Calculated properties

TiGaAs [P4/nmm, tetragonal]
functional: LDA
density of states within about 0.2 eV of the Fermi level: 0.637 states/eV per atom

YSc$_2$InN [P4/mmm, tetragonal]
functional: GGA-PBEsol
density of states within about 0.2 eV of the Fermi level: 0.457 states/eV per atom
shear modulus (Hill average): 79.76 GPa
Young's modulus (Hill average): 191.5 GPa
elastic constant C11: 208.7 GPa
elastic constant C12: 67.47 GPa
elastic constant C13: 44.00 GPa

CoNiCuAl2 [P3m1], +4.5% shear strain between [0001] and [1-100]
functional: r2SCAN-L
density of states within about 0.2 eV of the Fermi level: 0.571 states/eV per atom
energy relative to the unstrained cell: 4.037 meV/atom
shear stress: 2.248 GPa

Sc$_2$S [P4/nmm, tetragonal]
functional: vdW-DF2
density of states within about 0.2 eV of the Fermi level: 0.858 states/eV per atom

Zn$_2$PtAg [P4/mmm, tetragonal]
functional: r2SCAN-L
density of states within about 0.2 eV of the Fermi level: 0.235 states/eV per atom

TaGeSi [C2/m, monoclinic]
functional: OFR2
density of states within about 0.2 eV of the Fermi level: 0.272 states/eV per atom

MgAu3 [I4/mmm], on the lattice of TiAu3
functional: PBEsol+SOC
density of states within about 0.2 eV of the Fermi level: 0.292 states/eV per atom
mean Fermi velocity: 11.80 10⁵ m/s

Au$_2$ZnGa$_2$ [P-3m1, trigonal], lattice fixed to that of Pt$_2$ZnGa$_2$
functional: r2SCAN+D3(BJ)-ATM+SOC
density of states within about 0.2 eV of the Fermi level: 0.259 states/eV per atom

La$_3$In$_2$ [Immm, orthorhombic], under biaxial strain of -2.4% in the (010) plane
functional: BLYP
remark: doubtful: it relaxed to a cell whose proportions differ from the given one's by over 8%
density of states within about 0.2 eV of the Fermi level: 1.157 states/eV per atom
energy relative to the unstrained cell: 7.579 meV/atom
mean in-plane stress, positive in tension: -1.481 GPa

YZrZn$_6$ [P-6m2, hexagonal]
functional: AM05
density of states within about 0.2 eV of the Fermi level: 0.436 states/eV per atom

delafossite CoPdO2 [R-3m]
functional: vdW-DF-cx
density of states within about 0.2 eV of the Fermi level: 0.201 states/eV per atom
mean Fermi velocity: 4.347 10⁵ m/s

Cr$_2$Zn [I4/mmm, tetragonal]
functional: LDA
remark: not the ground state; doubtful
density of states within about 0.2 eV of the Fermi level: 0.777 states/eV per atom
mean Fermi velocity: 2.125 10⁵ m/s

PtSeTe [P-3m1], -0.75% uniaxial strain along [1-100]
functional: rVV10
density of states within about 0.2 eV of the Fermi level: 0.416 states/eV per atom
energy relative to the unstrained cell: 0.412 meV/atom
uniaxial stress, positive in tension: -0.770 GPa

CdAlF$_6$ [R-3, rhombohedral]
functional: LDA
density of states within about 0.2 eV of the Fermi level: 1.232 states/eV per atom

BaPtTe [P-6m2, hexagonal]
functional: LDA (VWN)
density of states within about 0.2 eV of the Fermi level: 0.197 states/eV per atom

VW$_2$NbC$_4$ [Cmmm, orthorhombic]
functional: HSE
density of states within about 0.2 eV of the Fermi level: 0.381 states/eV per atom